## Al4RuSc5 (P4/mmm, no. 123)
r²SCAN+D3(BJ) results
electronic DOS in a window of about ±0.2 eV centered on the Fermi energy: 0.357 states/eV per atom

## AlCaSi (Imma, no. 74)
optB88-vdW results
electronic DOS in a window of about ±0.2 eV centered on the Fermi energy: 0.370 states/eV per atom

## Ga4Zn2YCa (Amm2, no. 38)
r²SCAN+SOC results
electronic DOS in a window of about ±0.2 eV centered on the Fermi energy: 0.338 states/eV per atom

## rock-salt indium arsenide
WC results
electronic DOS in a window of about ±0.2 eV centered on the Fermi energy: 0.567 states/eV per atom
mean Fermi velocity ⟨v_F⟩: 8.442 10⁵ m/s
Drude plasma energy ħω_p averaged over directions: 7.324 eV
bulk resistivity × MFP, directional mean: 8.876 10⁻¹⁶ Ω m²

## Co3InN (Pm-3m)
r2SCAN results
electronic DOS in a window of about ±0.2 eV centered on the Fermi energy: 0.331 states/eV per atom
spin polarization ratio near the Fermi energy: -48.27 %
largest on-site spin moment: 1.104 μB

## AgZn2BaGe (I4mm, no. 107), cell parameters taken from BaMg2AgGe
PBEsol results
electronic DOS in a window of about ±0.2 eV centered on the Fermi energy: 0.425 states/eV per atom
Drude plasma energy ħω_p averaged over directions: 4.411 eV
Drude plasma frequency for light polarized in the basal plane: 4.370 eV
c-axis Drude plasma frequency: 4.493 eV
bulk resistivity × MFP, directional mean: 17.31 10⁻¹⁶ Ω m²
product of resistivity and electron mean free path in the ab plane: 16.40 10⁻¹⁶ Ω m²

## GaHfCa (P4/nmm, no. 129)
HSE12s+SOC results
electronic DOS in a window of about ±0.2 eV centered on the Fermi energy: 0.415 states/eV per atom

## SrMg2Zn2 (C2/m)
BEEF-vdW results
electronic DOS in a window of about ±0.2 eV centered on the Fermi energy: 0.646 states/eV per atom

## ZrScLa2P4 (P2/m, no. 10)
optB88-vdW results
electronic DOS in a window of about ±0.2 eV centered on the Fermi energy: 0.243 states/eV per atom

## lutetium monotelluride (LuTe) (P-6m2, no. 187), cell parameters taken from ZrTe
SCAN results
electronic DOS in a window of about ±0.2 eV centered on the Fermi energy: 0.892 states/eV per atom
mean Fermi velocity ⟨v_F⟩: 4.103 10⁵ m/s

## PbSn2Si (P3m1, no. 156)
HSE06 results
electronic DOS in a window of about ±0.2 eV centered on the Fermi energy: 0.098 states/eV per atom

## CoAlSi (P21/m), at 9 GPa
LDA results
electronic DOS in a window of about ±0.2 eV centered on the Fermi energy: 0.465 states/eV per atom

## Ru3Mo5 (P4/mmm, no. 123), cell parameters taken from Ta5Ru3
PBEsol results
electronic DOS in a window of about ±0.2 eV centered on the Fermi energy: 1.452 states/eV per atom

## AlWO4 (Cmmm, no. 65), uniaxial strain ε = -4.5% along [001]
r²SCAN+SOC results
electronic DOS in a window of about ±0.2 eV centered on the Fermi energy: 0.162 states/eV per atom

## Hf3CN2 (I4/mmm, no. 139)
vdW-DF-C09 results
electronic DOS in a window of about ±0.2 eV centered on the Fermi energy: 0.236 states/eV per atom

## Ni3Nb2Mg (P4/mmm, no. 123), ε_biax = -1.6% in the (001) plane
LDA results
electronic DOS in a window of about ±0.2 eV centered on the Fermi energy: 0.659 states/eV per atom

## Ti3Fe2Zn (P4/mmm), at 2.5 GPa
rMS-RPBEl results
electronic DOS in a window of about ±0.2 eV centered on the Fermi energy: 0.354 states/eV per atom

## GaMn (Cmcm, no. 63)
vdW-DF-cx results
electronic DOS in a window of about ±0.2 eV centered on the Fermi energy: 0.554 states/eV per atom
mean Fermi velocity ⟨v_F⟩: 3.544 10⁵ m/s
spin polarization ratio near the Fermi energy: -9.16 %
largest on-site spin moment: 2.519 μB

## PtIrMoTa (Pmmm, no. 47)
optB88-vdW results
electronic DOS in a window of about ±0.2 eV centered on the Fermi energy: 0.537 states/eV per atom
mean Fermi velocity ⟨v_F⟩: 6.074 10⁵ m/s

## Sc3As2S (P-3m1), +2.4% biaxial strain in the (0001) plane
PBEsol results
electronic DOS in a window of about ±0.2 eV centered on the Fermi energy: 0.316 states/eV per atom
energy difference ΔE with respect to the unstrained lattice: 11.14 meV/atom
average in-plane stress (σ_xx + σ_yy)/2 (tensile > 0): 3.817 GPa

## PtTi3B4 (Pmmm, no. 47), cell parameters taken from V3PtB4
r²SCAN+SOC results
electronic DOS in a window of about ±0.2 eV centered on the Fermi energy: 0.345 states/eV per atom

## Ta2Si3C4Ge (I-4m2, no. 119), -4.5% biaxial strain in (110), no Poisson relaxation
optB88-vdW results
electronic DOS in a window of about ±0.2 eV centered on the Fermi energy: 0.535 states/eV per atom

## LaAuIn5 (P4/mmm)
SCAN results
electronic DOS in a window of about ±0.2 eV centered on the Fermi energy: 0.379 states/eV per atom

## MgIr3 (Imm2), -0.75% biaxial strain in the (001) plane
HSEsol results
electronic DOS in a window of about ±0.2 eV centered on the Fermi energy: 0.334 states/eV per atom
mean Fermi velocity ⟨v_F⟩: 7.469 10⁵ m/s
energy difference ΔE with respect to the unstrained lattice: 2.892 meV/atom
average in-plane stress (σ_xx + σ_yy)/2 (tensile > 0): -4.496 GPa